DFT results

| formula | case | method | remark | result |
|---|---|---|---|---|
| O vacancy with added NH near the interface of amorphous Al2O3 on bixbyite In2O3(001) | 0.1 Å into the a-Al2O3 from interface 1 | TASK | one site in one model; shallow levels aren't counted | thermodynamically stable charge state q at EF = Ev of bixbyite In2O3 1 e; charge state of lowest formation energy with EF at the CBM of In2O3 in the bixbyite structure 0.00 e |
| MoCl2⁺ + Br + 2e⁻ channel in electron ionization of gaseous MoCl2Br | - | PBE0-D3(BJ)//ωB97X-D3(BJ) | not checked against measurements | thermochemical threshold at 0 K 11.99 eV |
| the reaction Ni(Cp)* → Ni* + (Cp)* on Al/Ni-terminated NiAl(110) | - | optB88-vdW//rev-vdW-DF2 | the same calculation in rev-vdW-DF2 missed its lab check | barrier height from the adsorbed reactant to the transition state 1.74 eV |
| formation of iPr-amd* and SiH3* from SiH3N(C(CH3)(NCH(CH3)2))(CH(CH3)2)* on the (0001) surface of cobalt | iPr-amd: N,N'-diisopropylacetamidinate | optB88-vdW//rev-vdW-DF2 | not checked against measurements | ΔrE for separately adsorbed species -1.94 eV |